First-principles data

CuGa3AsPTe2 (I212121) by rVV10 (remark: doubtful: it includes the strain energy of another functional's geometry) → excess enthalpy over a mechanical mixture of P-4m2 CuGa3As2Te2 and P-4m2 CuGa3P2Te2 -0.364 meV/atom